DFT results

UCo₂Ge₂ (space group #139); HSE (remark: doubtful); ΔEf -0.50 eV per atom
PbGeAs₂ (space group #122); TM (remark: doubtful: it relaxed to a cell whose proportions differ from the given one's by over 8%); ΔEf 0.09 eV per atom
Tl₄CsH₅ (space group #166); r²SCAN; ΔEf 0.32 eV per atom
InGaAl2O6 (space group Cm); r²SCAN+D3(BJ) (remark: doubtful: it includes the strain energy of another functional's geometry); ΔEf -2.55 eV per atom